DFT results

| crystal | case | method | remark | result |
|---|---|---|---|---|
| clean C54-TiSi2(001) | C atom (bonded to 3 H and C; one of 2 alike) of intact adsorbed AlMe2(OiPr), coverage 0.64 × 10¹⁴ cm⁻² | r²SCAN+rVV10 | the thin slab distorts; the surface is metastable, as it has a lower form; a bond of the surface opens | interatomic distance between bonded C and H atoms 1.09 Å; r(C-C) 1.52 Å; z coordinate relative to the highest non-hydrogen atom of the slab without adsorbate 3.7 Å |
| rutile TiO2 with 2 Ga for Ti and 1 O vacancy in 8 formula units | lowest arrangement found, (110) film clamped to the lattice of MoO2, space group P1 | r²SCAN+rVV10 | not checked against measurements; for one orientation of the dopants | relative contribution of O orbitals to the VB edge 0.96; Ti character of the CBM 0.87; O character of the CBM 0.10 |